Calculated properties

RbK2TeH [P4/mmm] by M06-2X → theoretical widest band gap in the vicinity of the Fermi level 5.416 eV, theoretical E<sub>LUMO</sub> − E<sub>HOMO</sub> 5.416 eV